[PET-MAD-S 1.6 (machine-learned potential)] orthorhombic AlPtY2 (#38): frequency of the lowest Γ-point optical mode (negative values denote imaginary frequencies) = 88.18 cm⁻¹
[vdW-DF2] tetragonal Pt2TiMgSr (#119): frequency of the lowest Γ-point optical mode (negative values denote imaginary frequencies) = 85.61 cm⁻¹
[DFT-r2SCAN] monoclinic Sn3Cd2O8 (#12), at 3 GPa: cell length a = 10.87 Å, unit-cell edge length b = 6.282 Å, cell length c = 5.331 Å, crystal density = 6.841 g/cm^3, ⟨dNN⟩ = 2.074 Å, minimum first-shell coordination distance d_min of Cd = 2.198 Å
[DFT-r2SCAN] rhombohedral Ga4InP5 (#160), -1% uniaxial strain along [0001]: mean lateral strain ε_lat = 0.198 %
[DFT-PBEsol] CsNa2F3 (Immm): volume = 17 Å^3/atom
[DFT-r2SCAN] tetragonal MnSr2O2Cl2 (#139), +1.6% uniaxial strain along [001], other dimensions held: highest spin magnetic moment among all atomic sites = 4.234 μB, energy relative to the unstrained structure = 1.111 meV/atom, uniaxial tensile stress (negative in compression) = 1.134 GPa
[DFT-HSE06] monoclinic Mn2Pb2S3Te (#6): total magnetic moment per atom = 0.0 μ_B/atom
[DFT-HSE06] Ir4P4Te3S (R3), -1.5% biaxial strain in the (0001) plane: cell length a = 8.242 Å, cell length c = 10.51 Å, crystal density = 10.53 g/cm^3, ⟨dNN⟩ = 2.371 Å, minimum first-shell coordination distance d_min of Ir = 2.345 Å, distance from iridium to the furthest atom in its first coordination sphere = 2.593 Å
[DFT-r2SCAN] tetragonal VY2SbO8 (#119): frequency of the lowest Γ-point optical mode (negative values denote imaginary frequencies) = 80.66 cm⁻¹, Tr(κL)/3 at 300 K = 3.999 W m-1 K-1, κph ∥ c at 300 K = 4.387 W m-1 K-1
[HISS] Al6TeSe5 (C2/m): theoretical band-gap energy = 0.0 eV
[DFT-r2SCAN] orthorhombic Hf2PbSrO6 (#44), +1% uniaxial strain along [001] (remark: without LO-TO splitting): maximum zone-center phonon frequency (no LO-TO splitting) = 806 cm⁻¹
[HSE03] orthorhombic Ga2Al2As3Sb (#38): theoretical band-gap energy = 0.9 eV